Computed values

1. SrCu2Sn (P63/mmc): DFT (r2SCAN) bulk modulus 56 GPa
2. LaCe₂Sn₃Bi₆ (#12): DFT (PBEsol) bulk modulus 62 GPa
3. SnPb₄Se₅S (#12): PET-MAD-S 1.6 (machine-learned potential) bulk modulus 34 GPa
4. V₄Co₅ (#139): PET-OMat-S (machine-learned potential) bulk modulus 215 GPa
5. CoPt₄Cu₅ (#2): DFT (PBEsol) bulk modulus 219 GPa
6. AsP3 (P-1): r2SCAN+D3(BJ) bulk modulus 34 GPa
7. NbW₃Mo₂ (#123): PET-OMat-S (machine-learned potential) bulk modulus 259 GPa
8. Cs₂PdS₂ (#71): SevenNet-0 (machine-learned potential) bulk modulus 29 GPa
9. Hf₃ZrIn₃ (#176): MACE-MPA-0 (machine-learned potential) bulk modulus 87 GPa
10. CaRh₃Ge₂ (#191): PET-OMAD-S (machine-learned potential) bulk modulus 145 GPa
11. Sc3CoRh2Pt6 (C2/m): DFT (PBEsol) bulk modulus 212 GPa
12. BaGa₅ (#191): DFT (PBEsol) bulk modulus 47 GPa
13. BaSr₄SnS₆ (#12): PET-MAD-S 1.6 (machine-learned potential) bulk modulus 51 GPa
14. LaPtAu₃ (#44): DFT (PBEsol) bulk modulus 127 GPa
15. SrPdGa₄ (#63): DFT (r2SCAN) bulk modulus 65 GPa
16. GaAlNSb (Cc): MACE-MPA-0 (machine-learned potential) bulk modulus 78 GPa
17. HfZrPd4In2 (P-6m2): DFT (PBEsol) bulk modulus 155 GPa
18. WVO4 (P-421m): MACE-MPA-0 (machine-learned potential) (remark: doubtful: it relaxed to a cell whose proportions differ from the given one's by over 8%) bulk modulus 183 GPa
19. CaCu₂O₄ (#53): DFT (PBEsol) bulk modulus 85 GPa
20. InGaAl₃Sb₅ (#44): DFT (PBEsol) bulk modulus 51 GPa
21. SnGe3STe3 (Pm): SevenNet-l3i5 (machine-learned potential) bulk modulus 29 GPa
22. MgAgCuIn (#216): DFT (PBEsol) bulk modulus 88 GPa
23. HfTi₅In₆ (#71): DFT (PBEsol) bulk modulus 109 GPa
24. Rh₅NiAl₄ (#123): MACE-MPA-0 (machine-learned potential) bulk modulus 199 GPa
25. YAuGe (#36): DFT (PBEsol) bulk modulus 104 GPa
26. Hf₃Zr₃CoAlIn (#174): MACE-MPA-0 (machine-learned potential) bulk modulus 108 GPa
27. Pt₅Cu₇ (#156): DFT (PBEsol) bulk modulus 217 GPa
28. KMnSbI6 (P312): DFT (PBEsol) bulk modulus 11 GPa
29. LuScCF₂ (#12): hybrid DFT (HSE06) bulk modulus 77 GPa
30. TiNb₂Cu₁₂ (#87): PET-OMat-S (machine-learned potential) bulk modulus 143 GPa
31. GdPd₂GaSi₂ (#65): DFT (PBEsol) bulk modulus 135 GPa
32. MnRuCoGa (#216): PET-OMat-S (machine-learned potential) bulk modulus 210 GPa